DFT results

Q: What does r2SCAN give for the (10-10) surface of Hf5NiSn3 in #193 (outermost layer Sn, subsurface Hf)?
A: The surface energy is 1.4 J m-2.